A (100)-oriented film of AsLaMn (roughly 8 angstroms thick, using the ordered phase's crystallographic axes) was studied in GGA-PBE, where its work function φ equals 2.62 eV. Within GGA-PBEsol, a (100) film of InBi (about 12 Å thick, with As for the outermost Bi) is found to have a work function φ of 4.29 eV. Within DFT-LDA, the (11-20) surface of TaNbN2 (space group P-6m2) (7.4 Å film) is found to have a work function φ of 3.93 eV. Within revPBE, Co3NiSi2 (010) (space group P2_1/m) (5.5 Å thick) is found to have a work function φ of 4.58 eV.